crystal, space group, case, theory, average DOS within approximately ±0.2 eV of the Fermi level [states/eV per atom]
BaPt2Sb2 (barium platinum antimonide), C2/m, "(110) slab, 4.8-Å-thick slab", LDA, 0.533
ZrTe2 (zirconium telluride), R-3m, "nanosheet, 2-layer-thick film", r2SCAN+D3(BJ)-ATM+SOC, 0.236